Computed values

uncovered (110) face of tungsten, surface W atom (bonded to 10 W, and to F of the adsorbate; 0.1 Å above the adsorbate-free surface's top heavy atom; one of 3 alike) beside intact adsorbed SiF4, coverage = 0.88/nm2
functional: r²SCAN+rVV10
remark: partly dissociated, with a bond stretched by over 18%; at best metastable, as a reacted form is lower
min. W-W bond distance: 2.70 Å
maximum W–W bond length: 3.21 Å
length of the W-F bond to the adsorbed species: 2.12 Å